First-principles data

Within r2SCAN+rVV10, the reaction Si-C + HCl → Si-Cl + H-C of one molecule with one Si-C bond in hydrogenated amorphous silicon carbide (a-SiC:H, 42 at.% H, Si₄₀C₄₄H₆₀ cell) (at one 1.9 Å bond picked for a low transition state, with the attacked Si bonded to 4 C, and the leaving C to 4 Si at angles of 84°, 104° and 136° to the bond, at the transition state) (remark: the glass is a bond-switching model; the highest of 2 saddles) is found to have a r(Si_attacked–C_leaving) of 2.60 Å, an interatomic distance from the attacked Si center to the Cl of the reacting molecule of 2.87 Å, a Cl–H distance (Cl from the molecule, H the transferred atom) of 2.19 Å and a leaving C–transferred H separation of 1.12 Å.